crystal; case; functional; remark; result
P-4m2 InGaP2(100) [zincblende (110)] on F-43m InP(110); -; r2SCAN+rVV10; not checked against measurements; "valence offset (film less substrate) 0.00 eV; conduction offset (film less substrate) 0.33 eV"
TaN/InAs (100) Schottky junction; -; r2SCAN with HSE06 band edges; "this method failed a lab check: a barrier's change between two contacts on one III–V crystal; this method failed a lab check: a barrier's change between two nitrides or other such compounds on Si or Ge"; "electron barrier -0.07 eV; hole barrier 0.32 eV"
Al in place of Ge at the interface of NiGe(101) on Ge(111); 1.79×10¹⁴ per cm²; DFT-HSE06; "an idealized interface; the same calculation in r2SCAN failed its lab check"; "segregation energy (from the interior of Ge) -1.22 eV; segregation energy (from the interior of NiGe) -0.26 eV; partition energy (inside NiGe less inside Ge) -0.96 eV"
amorphous Hf0.8P0.2O2.1 on monolayer WSe2; -; dielectric-dependent PBE0; "a learned potential made the glass; this method failed its lab check"; calculated insulator gap 6.956 eV